{"formula": "Zn2SnMgTe4", "sg": "C2/m", "xc": "r2SCAN", "heat of formation [eV/atom]": -0.41}
{"formula": "AlGa2InSb4", "sg": "C2/m", "xc": "MACE-MPA-0 (machine-learned potential)", "heat of formation [eV/atom]": 0.05}
{"formula": "Ga2Co2Ge", "sg": "P-3m1", "xc": "TM", "remark": "doubtful: the cell isn't fully relaxed", "heat of formation [eV/atom]": -0.34}
{"formula": "YAlWSe6", "sg": "P312", "xc": "r2SCAN", "heat of formation [eV/atom]": -0.85}
{"formula": "Ta4C2PS", "sg": "P-6m2", "xc": "PBEsol", "heat of formation [eV/atom]": -0.83}
{"formula": "Mg2AsN3", "sg": "Cmc21", "xc": "PBEsol", "heat of formation [eV/atom]": -0.57}
{"formula": "Cd2MgSTe2", "sg": "I-4m2", "xc": "rSCAN", "heat of formation [eV/atom]": -0.77}
{"formula": "Cs4TeHI", "sg": "I4mm", "xc": "r²SCAN+D3(BJ)", "remark": "doubtful: it includes the strain energy of another functional's geometry", "heat of formation [eV/atom]": -1.18}
{"formula": "PtCuTiMg", "sg": "F-43m", "xc": "LDA", "remark": "doubtful: it includes the strain energy of another functional's geometry", "heat of formation [eV/atom]": -0.52}
{"formula": "Hf4ZnO2S", "sg": "P-6m2", "xc": "r2SCAN", "heat of formation [eV/atom]": -1.50}
{"formula": "MgGeZn3O5", "sg": "Imm2", "xc": "HSE06", "heat of formation [eV/atom]": -1.50}
{"formula": "Zn3CdSTe3", "sg": "R3m", "xc": "LDA", "heat of formation [eV/atom]": -0.48}